Calculated properties

With HSE06, we obtain for Bi substituting for Mn in MnSe (P4/nmm) (1 in 16) a net spin moment of the cell of 4 μB and a largest spin moment on one atom of 4.316 μB. With HSE12, we obtain for a (001)-oriented surface of monoclinic Sc₂W₂C₃ (C2/m) (15.5-Å-thick slab) a density of states within about 0.2 eV of the Fermi level of 0.267 states/eV per atom. Calculations on a platinum atom occupying a gold lattice site (PtAu) in Heusler ZrAu₂In (1/16 substitution) with SCAN+rVV10 yield a density of states within about 0.4 eV of the Fermi level of 0.287 states/eV per atom. Calculations on rhombohedral Ta₄GaTe₃SeS₄ (R3m) with r²SCAN yield a formation energy of -0.87 eV per atom. Calculations on a (010)-oriented surface of orthorhombic YTaN₂O (Pmc2₁) (6.1-Å-thick slab) with HSE06 yield an electron affinity of 3.24 eV. Calculations on a (100)-oriented surface of tetragonal BaInAlTe₄ (P4/nbm) (12.8-Å-thick slab) with PBEsol yield a computed smallest direct gap of 1.343 eV. With r²SCAN, we obtain for a neutral nickel vacancy defect (VNi) (next to 4 Al, 4 Cu and 4 Ni) in orthorhombic Ni₃CuAl₂ (Cmmm) (36-site supercell, all Δμ = 0 relative to the elemental phases) a formation energy of 1.44 eV. With PET-MAD-S 1.6 (machine-learned potential), we obtain for a neutral aluminum vacancy defect (VAl) in tetragonal Ti₂MnPt₂PdAl₂ (P-4m2) (32-site supercell, all Δμ = 0 relative to the elemental phases) (remark: doubtful: it relaxed to a cell whose proportions differ from the given one's by over 8%) a formation energy of 2.69 eV.